- the reaction COOH* → CO2* + H* on Al/Rh-terminated RhAl(110): harmonic transition-state theory on rev-vdW-DF2 (remark: this method missed its lab check on barriers) base-10 logarithm of the forward reaction rate constant in s⁻¹ at 200 °C 3.6, base-10 logarithm of the forward reaction rate constant in s⁻¹ at 300 °C 5.3, base-10 logarithm of the forward reaction rate constant in s⁻¹ at 400 °C 6.5, base-10 logarithm of the per-site reverse rate constant in s⁻¹ at 300 °C and unit coverages 3.4
- the reaction Rh(cyclo[CH2CH2CHCHCH2CHCHCH])* → Rh* + cyclo[CH2CH2CHCHCH2CHCHCH]* on Rh(111): harmonic transition-state theory on RPBE//rev-vdW-DF2 (remark: a much lower path may exist; DFT didn't follow the whole path) base-10 logarithm of the forward reaction rate constant in s⁻¹ at 200 °C -7.3, base-10 logarithm of the forward reaction rate constant in s⁻¹ at 300 °C -4.0, base-10 logarithm of the forward reaction rate constant in s⁻¹ at 400 °C -1.6, base-10 logarithm of the per-site reverse rate constant in s⁻¹ at 300 °C and unit coverages 5.1